Calculated properties

| Crystal | Symmetry | System | Theory | Result |
|---|---|---|---|---|
| Pd3Ni4Ge4Si | I4mm | - | r2SCAN | computed electronic band gap 0.00 eV |
| Cs2LiInCl6 | Fm-3m | - | AM05 | lowest optical-branch frequency at the BZ center (negative for an imaginary mode) 47.29 cm-1 |
| VCuI2H | P2/m | lattice fixed to that of VCuI2F | PBEsol | total magnetic moment per atom 0.00 μB/atom |
| Ti2HfCN2 | Immm | - | PET-OMAD-S (machine-learned potential) | mean atomic volume 10.3 Å³/atom |